Formula & Symmetry & Case & Theory & Remark & Result & experiment \\
\hline
tetragonal ordered Mg$_{0.5}$Zn$_{0.5}$O(100) slab & No. 115 & 14.6 Å thick film & OFR2 & doubtful: it includes the strain energy of another functional's geometry & specific surface energy 1.30 J m⁻² & - \\
SrLa5In6 & Immm & - & r2SCAN+SOC & doubtful: it includes the strain energy of another functional's geometry & formation enthalpy -0.63 eV per atom & - \\
rhombohedral Ni$_2$GaGeO$_6$ & No. 146 & Va$_\text{Ga}^{0}$ defect, 40 atoms per supercell & PBEsol+DMFT & - & max. long-lived d moment (PM state) 1.726 μB; largest instantaneous d-electron local moment 1.828 μB & - \\
trigonal Hf$_3$VAl$_2$C$_2$ & No. 156 & Va$_\text{Al}^{0}$ defect (next to 6 Al and 6 Hf), 32 atoms per supercell, pure elements as reference & PET-OMat-S (machine-learned potential) & - & energy of formation 2.65 eV & - \\
hexagonal Ti$_4$InSbN$_2$(11-20) slab & No. 187 & 6.3 Å thick film & hybrid DFT (HSE06) & doubtful: it includes the strain energy of another functional's geometry & specific surface energy 1.51 J m⁻² & - \\
tetragonal PtCu$_3$(100) slab & No. 139 & 3.7 Å thick film & MVS & - & calculated band gap 0.00 eV & bulk PtCu3 (disordered fcc (A1), Fm-3m): band gap = 0 eV (metallic, no gap) \\
monoclinic TiSn$_3$S$_4$Te$_4$ & No. 5 & - & DFT-PBEsol & - & density of states within about 0.4 eV of the Fermi energy 0.399 states/eV per atom & - \\
tetragonal YTiGe(100) slab & No. 139 & 4.0 Å thick film & HSE12 & - & maximum spin magnetic moment on a single atom 1.311 μB & - \\